DFT results

Task: estimate the r2SCAN+rVV10 result for Cu2GaS3 in Cc.
Answer: calculated density 4.51 g/cm^3, decomposition energy ΔE_d (compound minus competing phases) -4 meV/atom, cohesive energy per atom 4.00 eV per atom and Fermi-level density of states 0.48 per eV per atom

Q: What does r²SCAN give for CrTa2S6 in P-31m?
A: The calculated density is 5.81 g/cm^3, the decomposition energy ΔE_d (compound minus competing phases) is 96 meV/atom, the cohesive energy per atom is 5.15 eV per atom and the Fermi-level density of states is 0.18 per eV per atom.

Q: What does r²SCAN give for GdY3V4O16 in C222?
A: The calculated density is 4.56 g/cm^3, the decomposition energy ΔE_d (compound minus competing phases) is 1 meV/atom and the cohesive energy per atom is 6.64 eV per atom.

Q: What does r²SCAN give for hexagonal MnPtGa?
A: The calculated density is 11.75 g/cm^3, the decomposition energy ΔE_d (compound minus competing phases) is -38 meV/atom, the cohesive energy per atom is 4.57 eV per atom and the Fermi-level density of states is 0.30 per eV per atom.

Task: estimate the r²SCAN result for Mg2ZnO3 in P-3m1.
Answer: calculated density 4.75 g/cm^3, decomposition energy ΔE_d (compound minus competing phases) 34 meV/atom and cohesive energy per atom 4.73 eV per atom

Task: estimate the r2SCAN+U result for Cu2NiSiO5 in C2/m.
Answer: calculated density 4.81 g/cm^3 and decomposition energy ΔE_d (compound minus competing phases) 25 meV/atom

Q: What does r²SCAN give for Sc2SnSe in R-3m?
A: The calculated density is 5.19 g/cm^3, the decomposition energy ΔE_d (compound minus competing phases) is 70 meV/atom, the cohesive energy per atom is 4.67 eV per atom and the Fermi-level density of states is 0.33 per eV per atom.

Q: What does r²SCAN give for YbPdSn2 in Cmcm?
A: The calculated density is 9.46 g/cm^3, the decomposition energy ΔE_d (compound minus competing phases) is -2 meV/atom, the cohesive energy per atom is 3.86 eV per atom and the Fermi-level density of states is 0.49 per eV per atom.

Q: What does r2SCAN+U give for CuMn2O6 in Pnnm?
A: The calculated density is 5.35 g/cm^3, the decomposition energy ΔE_d (compound minus competing phases) is 156 meV/atom and the Fermi-level density of states is 0.65 per eV per atom.

Task: estimate the r²SCAN result for NaLaO2 in I4_1/amd.
Answer: calculated density 4.90 g/cm^3, decomposition energy ΔE_d (compound minus competing phases) -68 meV/atom and cohesive energy per atom 5.56 eV per atom

Task: estimate the r²SCAN result for Sc3MgCu4 in R-3m.
Answer: calculated density 5.20 g/cm^3, decomposition energy ΔE_d (compound minus competing phases) 6 meV/atom, cohesive energy per atom 3.90 eV per atom and Fermi-level density of states 0.53 per eV per atom

Q: What does r2SCAN+D4 give for C15 Au2Bi?
A: The calculated density is 15.68 g/cm^3, the decomposition energy ΔE_d (compound minus competing phases) is 19 meV/atom and the Fermi-level density of states is 0.21 per eV per atom.
As measured, it has a density of 15.46 g/cm³ (maldonite, directly measured).

Q: What does r²SCAN give for YMoB4 in Pbam (no spin)?
A: The calculated density is 5.96 g/cm^3 and the cohesive energy per atom is 6.43 eV per atom.

Task: estimate the r²SCAN result for V3Zn in Cmmm.
Answer: calculated density 6.76 g/cm^3, decomposition energy ΔE_d (compound minus competing phases) 8 meV/atom, cohesive energy per atom 3.91 eV per atom and Fermi-level density of states 0.89 per eV per atom

Task: estimate the r²SCAN result for V5Mn4Os in P4/mmm.
Answer: calculated density 8.28 g/cm^3, decomposition energy ΔE_d (compound minus competing phases) 15 meV/atom, cohesive energy per atom 4.69 eV per atom and Fermi-level density of states 0.63 per eV per atom

Q: What does r²SCAN give for elpasolite Rb2NaScF6?
A: The calculated density is 3.72 g/cm^3, the decomposition energy ΔE_d (compound minus competing phases) is -43 meV/atom and the cohesive energy per atom is 4.78 eV per atom.

Q: What does GGA-PBEsol give for PbZrO4 in P2/c?
A: The calculated density is 7.66 g/cm^3 and the decomposition energy ΔE_d (compound minus competing phases) is 44 meV/atom.

Task: estimate the r²SCAN result for MnNi6As in Fm-3m.
Answer: calculated density 8.93 g/cm^3, decomposition energy ΔE_d (compound minus competing phases) 53 meV/atom, cohesive energy per atom 4.38 eV per atom and Fermi-level density of states 0.55 per eV per atom

Q: What does r²SCAN give for calcite-type GaBO3?
A: The calculated density is 4.98 g/cm^3 and the cohesive energy per atom is 5.85 eV per atom.

Task: estimate the r²SCAN result for rock-salt BaO.
Answer: calculated density 5.98 g/cm^3 and cohesive energy per atom 5.20 eV per atom
In experiments on BaO (Fm-3m), the density is 6.02 g/cm³ (halite type) and the cohesive energy is 235 kcal/mol (rock salt).

Task: estimate the r²SCAN result for Zn2GeSiP4 in I-4.
Answer: calculated density 3.80 g/cm^3, decomposition energy ΔE_d (compound minus competing phases) 0 meV/atom and cohesive energy per atom 3.48 eV per atom

Task: estimate the r²SCAN result for VCoB3 in Cmcm.
Answer: calculated density 6.14 g/cm^3, decomposition energy ΔE_d (compound minus competing phases) -4 meV/atom, cohesive energy per atom 6.19 eV per atom and Fermi-level density of states 0.34 per eV per atom

Task: estimate the r²SCAN result for CsCl-type CaTe.
Answer: calculated density 4.63 g/cm^3, decomposition energy ΔE_d (compound minus competing phases) 361 meV/atom and cohesive energy per atom 3.74 eV per atom
When CaTe (B1, Fm-3m) is measured, the density is 4.33 g/cm³. When CaTe (Fm-3m) is measured, the cohesive energy is 662 kJ/mol, or 3.43 eV per atom (heats of formation).

Q: What does r²SCAN give for Gd2Co2Al in Immm?
A: The calculated density is 7.94 g/cm^3, the decomposition energy ΔE_d (compound minus competing phases) is 32 meV/atom, the cohesive energy per atom is 4.45 eV per atom and the Fermi-level density of states is 0.76 per eV per atom.